Simulation summary

crystal  space group  case  method  remark  result
a regular O atom near the interface of SiO2 on Si0.5Ge0.5(001) strained to Si  -  0.5 Å into the amorphous SiO2 from interface 1, total charge +1, reaction: H in a bond of the channel → H on the interface's O  r2SCAN + harmonic transition-state theory  one path at one site in one model; the reactants have a lower arrangement; only H's modes are counted; no tunnelling; not checked against measurements  hydrogen-to-deuterium isotope effect on the forward reaction rate at 125 °C 2.1; hydrogen-to-deuterium isotope effect on the forward reaction rate at 400 °C 1.7
interstitial C near SiO2 on the (0001)/(000-1) faces of 4H-SiC, model 3  -  distance 0.6 Å into a-SiO2 from interface 2 with C-face 4H-SiC (000-1), bonding: 1 C + 1 O (q = +2), 1 C + 1 H + 1 O + 1 Si (q = -2)  hybrid DFT (HSE06)  one site in one model; a metastable level; includes a wider rearrangement of the stack; the defect moves or rebonds away from this site; a charge may be bound only by the small cell; this method missed its lab check  -1/-2 CTL referenced to the 4H-SiC VBM 2.81 eV; -1/-2 defect level measured down from the conduction-band bottom of 4H-SiC 0.32 eV; -1/-2 trap level above the valence band edge of amorphous SiO2 5.43 eV; separation between the amorphous SiO2 conduction-band edge and the -1/-2 trap level, EC − Et 2.04 eV
O vacancy near the a-HfO2/monolayer-WS2 interface  -  d = 5.1 Å from interface 2 into a-HfO2, local coordination 3 × Hf  HSE06+D3(BJ)  one site in one model; one charge is only metastable; the defect moves or rebonds away from this site; not converged with the cell's size; a lower structure may be missing; this method missed its lab check; includes rebonding  configuration coordinate displacement ΔQ for the +2/0 transition 17.8 amu^½ Å
(0001)-oriented ruthenium with 5.3 × 10¹⁴ oxygen atoms/cm² added to its bare surface  -  recoil ejection of Ru from the surface, one trajectory following a 11.19 eV push of Ru directly away from the surface along its normal, 9 Ru-Ru and 2 Ru-O bonds holding it, 1.21 Å beneath the uppermost atom, 0.76 nm² cell at 0 K  r2SCAN molecular dynamics  -  atomic-sphere magnetic moment of the Ru at t = 111.2 fs 2.88 μB; atomic-sphere magnetic moment of the Ru at t = 144.2 fs 3.34 μB; atomic-sphere magnetic moment of the Ru at t = 186.2 fs 3.43 μB
low-k OSG Si-C scission by 2 HF (aqueous, cluster model Si(OH)F2-CH3)  -  3 additional explicit water molecules, 1 M preassociated etchant, associative pathway  ωB97M-V/SMD//B3LYP-D4  this method missed its lab check; a structure keeps a stray imaginary mode  Gibbs energy of the first transition state relative to the separated reactants (2 Si-F bonds form and 3 H transfers, 25 °C) 132.0 kJ/mol
vacancy-compensated Ga-doped ZrO2 (monoclinic, P21/c) with 12.5% Ga on cation sites and 3.12% vacancies on O sites  -  epitaxially strained to the (111) plane of the polar phase at 0% biaxial strain, in its own lowest-energy orientation, single Zr28Ga4O62 SQS  DFT (LDA)  not checked against measurements; the monoclinic phase is strongly distorted  smallest pseudocubic lattice constant 5.030 Å; intermediate edge length of the pseudocubic cell 5.119 Å; long-axis lattice parameter of the pseudocubic cell 5.345 Å
wurtzite ZnO  P63mc  Ta on Zn's site, in its lowest form at each charge  DFT (r2SCAN)  not checked against measurements  relaxation volume in charge state +3 with the Fermi level at the valence band maximum 19.7 Å3; relaxation volume (charge state +3, electron reservoir at the CBM) 24.7 Å3; formation energy shift per percent of tensile biaxial (001) strain, q = +3, at EF = EV -277 meV/%; formation energy strain slope, uniaxial tension ∥ [100], q = +3, EF − E_VBM = 0 -73 meV/%
otherwise adsorbate-free AlN(10-10) surface  -  reaction Ga(C2H5)3(g) + NH2* → NH(Ga(C2H5)2)* + C2H6(g) (exchange with a surface group; the two bonds swap partners) at a surface Al atom, H adsorbed on a neighbouring N atom, 1.23 nm² slab cell  r2SCAN+rVV10  not checked against measurements  adsorption energy of the reactant before it reacts (negative values mean binding) -2.19 eV; E_rxn (separated products vs. separated reactants) -1.71 eV; product-complex energy relative to the separated reactants (products adsorbed, not yet desorbed) -1.97 eV; desorption energy of the gas-phase product 0.26 eV
monoclinic Ga2O3  -  defect pair of a Li dopant on a Ga site and a Be dopant on a Ga site, charge 0, spin 1/2, on the Ga site with 4 O at a mean 1.84 Å and the Ga site with 4 O at a mean 1.84 Å, about C1 symmetry, nucleus: Ga with 4 O at 1.82 to 1.86 Å, 3.14 Å from the atom with the most spin  hybrid DFT (HSE06)  the isotropic part lacks core polarization  ⁶⁹Ga A-tensor eigenvalue of least magnitude -39.6 MHz; intermediate-magnitude principal value of the ⁶⁹Ga hyperfine tensor -41.4 MHz; ⁶⁹Ga principal hyperfine coupling constant (largest in magnitude) -41.9 MHz
amorphous indium tin zinc oxide (In:Sn:Zn = 1:1:1 in atomic ratio) with interstitial hydrogen  -  number of atoms: 150, sample index: 3, Fermi level: CBM, reference: ½H2  DD-PBE0  a learned potential made the glass; not checked against measurements; includes a lasting rearrangement of the glass  formation energy of a hydroxyl with two nearby trapped electrons at the most stable site in charge state -1 -0.79 eV
Si52N56H16 model of Si-rich a-SiN:H with 13% hydrogen content  -  reaction Si-Si + H2 → Si-H + H-Si of one molecule with one Si-Si bond, at one 2.6 Å bond picked for a low transition state, with the attacked Si bonded to 2 N and 2 Si, and the leaving Si to 1 N and 3 Si at angles of 109°, 112° and 126° to the bond, with the molecule beside it, before it reacts  r2SCAN+rVV10  the glass is a bond-switching model  partial charge of the attacked silicon from Bader analysis 1.66 e; leaving Si Bader charge 0.89 e; Bader charge on the attacking H atom of the molecule -0.03 e; QTAIM charge of the transferred H atom 0.02 e
monoclinic HfO2  -  defect pair of a S dopant on an O site and a Lu dopant on a Hf site, most stable configuration of each charge state  DFT (r2SCAN)  not checked against measurements  (+1/-1) charge transition level above the VBM 1.50 eV; ∂(ε(+1/-1) − E_VBM)/∂P -24 meV/GPa; pressure coefficient of the depth of the (+1/-1) charge transition level below the conduction band edge 29 meV/GPa
OH/4H-SiC(0001) (1 OH on every top-layer Si)  -  C atom (bonded to 3 H and N; one of 8 alike) of intact adsorbed Zr(NMe2)4, θ = 1.02 nm⁻²  PBEsol ΔSCF on r2SCAN+rVV10 geometries  its lab check passed, but had no case like this; an idealized termination; at best metastable, as a reacted form is lower  C 1s core-level binding energy (CLBE, from the surface's pre-adsorption vacuum level, aligned to one measured peak) 290.25 eV; ΔBE(C 1s) vs. the substrate peak 2.38 eV
low-cristobalite SiO2 (101) facet terminated by single silanols at 4.9/nm²  -  C atom (in C7H9MgO3; bonded to H and 2 C; C-C 1.37 to 1.44 Å) of the adsorbed product of the step O-Mg(EtCp)* + O3 → O-Mg(EtCpO3)* (earlier: Mg(EtCp)2 binds at O-H and loses EtCp as EtCpH), θ = 0.61 nm⁻²  HSE06 ΔSCF on r2SCAN+rVV10 geometries  not checked against measurements; the product may have lower forms  core-level C 1s binding-energy shift (relative to C bonded to H, 2 C and Mg in gaseous Mg(EtCp)2, C-C 1.42 Å, C-Mg 2.32 Å) 0.51 eV
an O vacancy with added H near the interface of amorphous HfO2 on amorphous Al2O3  -  5.0 Å into the amorphous Al2O3 from interface 1  HISS  one site in one model; not checked against measurements  hydrogen binding energy (positive when bound, relative to the free atom) for a charge-conserving reaction at q = 0 2.00 eV; binding energy Eb referenced to an isolated H atom, positive for a bound state, for the Fermi level at the conduction band minimum of amorphous HfO2 3.25 eV
GaN  P63mc  recoiling Ga atom, wurtzite phase, recoil atom with 4 N bonds, 192-atom simulation cell, 0 K, recoil direction [-0.7 1 -0.3 0.12] at 50° to a bonded neighbour, trajectory missing the Ga atom 3.1 Å ahead by 0.8 Å  r2SCAN molecular dynamics  not checked against measurements  total formation energy of the relaxed defects left by a recoil of 35.7 eV 11.77 eV